| Crystal | Case | Functional | Remark | Total EI cross section (10 eV) [Å²] | Total EI cross section (12 eV) [Å²] | Total EI cross section (15 eV) [Å²] | Total EI cross section (20 eV) [Å²] | Total EI cross section (30 eV) [Å²] | Total EI cross section (50 eV) [Å²] |
|---|---|---|---|---|---|---|---|---|---|
| gaseous MoO(OH)2 | name: dihydroxooxomolybdenum | binary-encounter-Bethe (BEB) theory on G0W0 levels//ωB97X-D3(BJ) | not checked against measurements; a ground state's spin is unsure | 0.150 | 0.418 | 1.55 | 3.77 | 6.87 | 9.70 |